{"compound": "Mo8BS16Br3", "space_group": "P-3", "method": "r²SCAN+rVV10", "density [g/cc]": 4.56, "decomposition energy ΔE_d (compound minus competing phases) [meV/atom]": 4, "atomisation energy per atom [eV/atom]": 4.78}
{"compound": "CuBe3GaO5", "space_group": "R3m", "method": "r2SCAN", "density [g/cc]": 4.75, "decomposition energy ΔE_d (compound minus competing phases) [meV/atom]": 46, "atomisation energy per atom [eV/atom]": 5.55}
{"compound": "LiAu2Ge", "space_group": "Fm-3m", "method": "r2SCAN", "density [g/cc]": 12.02, "decomposition energy ΔE_d (compound minus competing phases) [meV/atom]": 68, "atomisation energy per atom [eV/atom]": 3.33, "N(E_F) [per eV per atom]": 0.21}
{"compound": "Li4Al3Ti3Nb5O25", "space_group": "Cm", "method": "r2SCAN", "density [g/cc]": 3.99, "decomposition energy ΔE_d (compound minus competing phases) [meV/atom]": 85, "atomisation energy per atom [eV/atom]": 6.30}
{"compound": "SrAg2TiS4", "space_group": "I-42m", "method": "r2SCAN", "density [g/cc]": 4.34, "atomisation energy per atom [eV/atom]": 4.20}
{"compound": "NaCu3O2", "space_group": "R-3m", "method": "r²SCAN+U", "density [g/cc]": 4.70, "decomposition energy ΔE_d (compound minus competing phases) [meV/atom]": 84}
{"compound": "Y4BS3", "space_group": "Pm-3m", "method": "r2SCAN", "density [g/cc]": 4.66, "N(E_F) [per eV per atom]": 0.234}
{"compound": "magnesium zirconate", "space_group": "R3c", "method": "r2SCAN", "density [g/cc]": 4.73, "decomposition energy ΔE_d (compound minus competing phases) [meV/atom]": 48, "atomisation energy per atom [eV/atom]": 6.57}
{"compound": "θ-aluminum fluoride", "method": "r2SCAN", "density [g/cc]": 2.98, "decomposition energy ΔE_d (compound minus competing phases) [meV/atom]": 23, "atomisation energy per atom [eV/atom]": 5.40, "experiment": "AlF3 (R-3c): density = 3.07 g/cm³ (288 to 298 K), cohesive energy = 5.35 eV per atom (heats of formation)"}
{"compound": "Li3Se4", "space_group": "P-6m2", "method": "r²SCAN+rVV10", "density [g/cc]": 3.88, "atomisation energy per atom [eV/atom]": 3.05, "N(E_F) [per eV per atom]": 0.356}
{"compound": "Zr4S5", "space_group": "C2/m", "method": "r2SCAN", "density [g/cc]": 4.94, "decomposition energy ΔE_d (compound minus competing phases) [meV/atom]": 87, "atomisation energy per atom [eV/atom]": 5.95, "N(E_F) [per eV per atom]": 0.25}
{"compound": "GdAl2", "space_group": "Fd-3m", "method": "r2SCAN", "density [g/cc]": 5.73, "decomposition energy ΔE_d (compound minus competing phases) [meV/atom]": -101, "atomisation energy per atom [eV/atom]": 4.31, "N(E_F) [per eV per atom]": 0.36, "experiment": "density = 5.689 g/cm³ (X-ray density)"}
{"compound": "HgZn2Se3", "space_group": "Cmc21", "method": "r2SCAN", "density [g/cc]": 6.35, "decomposition energy ΔE_d (compound minus competing phases) [meV/atom]": 10, "atomisation energy per atom [eV/atom]": 2.48}
{"compound": "AgIn5S8", "space_group": "R-3m", "system": "no spin", "method": "r2SCAN", "density [g/cc]": 4.83, "atomisation energy per atom [eV/atom]": 3.43, "N(E_F) [per eV per atom]": 0.025, "experiment": "Ag0.5In2.5S4 (alloy, spinel, Fd-3m): density = 4.92 g/cm³ (X-ray density)"}
{"compound": "BaMo2O6", "space_group": "Fm-3m", "method": "r²SCAN+rVV10", "density [g/cc]": 5.91, "decomposition energy ΔE_d (compound minus competing phases) [meV/atom]": 88, "atomisation energy per atom [eV/atom]": 5.97, "N(E_F) [per eV per atom]": 0.24}
{"compound": "tetragonal rubidium tantalate", "method": "r2SCAN", "density [g/cc]": 7.86, "decomposition energy ΔE_d (compound minus competing phases) [meV/atom]": 21, "atomisation energy per atom [eV/atom]": 6.28}
{"compound": "InPSe2S2", "space_group": "P-4", "method": "r²SCAN+rVV10", "density [g/cc]": 3.93, "decomposition energy ΔE_d (compound minus competing phases) [meV/atom]": 26, "atomisation energy per atom [eV/atom]": 3.37}
{"compound": "Cu2Pt4SiB2S10", "space_group": "Pmna", "method": "r2SCAN", "density [g/cc]": 6.48, "decomposition energy ΔE_d (compound minus competing phases) [meV/atom]": 32, "atomisation energy per atom [eV/atom]": 4.57}
{"compound": "Nb2Ni", "space_group": "I4/mcm", "method": "r2SCAN", "density [g/cc]": 8.69, "decomposition energy ΔE_d (compound minus competing phases) [meV/atom]": -18, "atomisation energy per atom [eV/atom]": 6.01, "N(E_F) [per eV per atom]": 1.18}
{"compound": "Hf2InB2", "space_group": "P-6m2", "method": "r2SCAN", "density [g/cc]": 11.12, "decomposition energy ΔE_d (compound minus competing phases) [meV/atom]": -36, "atomisation energy per atom [eV/atom]": 6.28, "N(E_F) [per eV per atom]": 0.23}
{"compound": "ordered Hf0.75Ti0.25Pt", "space_group": "Im-3m", "method": "r2SCAN", "density [g/cc]": 16.02, "decomposition energy ΔE_d (compound minus competing phases) [meV/atom]": 210, "atomisation energy per atom [eV/atom]": 6.77, "N(E_F) [per eV per atom]": 0.90}
{"compound": "Bi7Te", "space_group": "Pnnm", "system": "no spin", "method": "r²SCAN+rVV10", "density [g/cc]": 9.44, "atomisation energy per atom [eV/atom]": 2.57, "N(E_F) [per eV per atom]": 0.15}
{"compound": "ErHgSn", "space_group": "P63/mmc", "method": "r2SCAN", "density [g/cc]": 10.64, "decomposition energy ΔE_d (compound minus competing phases) [meV/atom]": 15, "N(E_F) [per eV per atom]": 0.12}
{"compound": "Re3CN", "space_group": "P-3m1", "method": "r2SCAN", "density [g/cc]": 17.37, "decomposition energy ΔE_d (compound minus competing phases) [meV/atom]": 111, "atomisation energy per atom [eV/atom]": 6.98, "N(E_F) [per eV per atom]": 0.38}
{"compound": "HfSe5", "space_group": "Pmmn", "method": "rev-vdW-DF2", "density [g/cc]": 5.90, "decomposition energy ΔE_d (compound minus competing phases) [meV/atom]": 26, "N(E_F) [per eV per atom]": 0.00}
{"compound": "LiRaN", "space_group": "Pnma", "method": "r²SCAN+rVV10", "density [g/cc]": 6.99, "decomposition energy ΔE_d (compound minus competing phases) [meV/atom]": 45, "atomisation energy per atom [eV/atom]": 3.12}
{"compound": "Au4WO5", "space_group": "I-4", "method": "r²SCAN+U", "density [g/cc]": 9.07, "decomposition energy ΔE_d (compound minus competing phases) [meV/atom]": 206}
{"compound": "NiTe", "space_group": "R3m", "method": "r2SCAN", "density [g/cc]": 7.97, "decomposition energy ΔE_d (compound minus competing phases) [meV/atom]": 5, "N(E_F) [per eV per atom]": 0.54, "experiment": "NiTe (NiAs type, P63/mmc): density = 8.08 g/cm³ (powder, pycnometry)"}
{"compound": "GaSe2", "space_group": "I41", "method": "r2SCAN", "density [g/cc]": 4.59, "decomposition energy ΔE_d (compound minus competing phases) [meV/atom]": 86, "atomisation energy per atom [eV/atom]": 3.13}
{"compound": "CsGe8H", "space_group": "P2/m", "method": "r2SCAN", "density [g/cc]": 4.98, "decomposition energy ΔE_d (compound minus competing phases) [meV/atom]": 13, "atomisation energy per atom [eV/atom]": 3.47}
{"compound": "Cr(IO3)(SeO3)", "space_group": "P3", "method": "r²SCAN+U", "density [g/cc]": 4.73, "decomposition energy ΔE_d (compound minus competing phases) [meV/atom]": -9}
{"compound": "HfTiO2S2", "space_group": "P21", "method": "r²SCAN+rVV10", "density [g/cc]": 6.32, "decomposition energy ΔE_d (compound minus competing phases) [meV/atom]": 94, "atomisation energy per atom [eV/atom]": 6.50}